Computed values

According to r2SCAN meta-GGA, Zr6MoPd (I4/mmm) has a DOS(EF) of 1.12 per eV per atom.
At the r2SCAN meta-GGA level, MgNiPdGa (F-43m) shows a DOS(EF) of 0.48 per eV per atom.
At the r2SCAN meta-GGA level, Ni8Si2As (C2/m) shows a DOS(EF) of 0.58 per eV per atom.
At the r2SCAN meta-GGA level, NiPdSi2 (Pmc21) shows a DOS(EF) of 0.25 per eV per atom.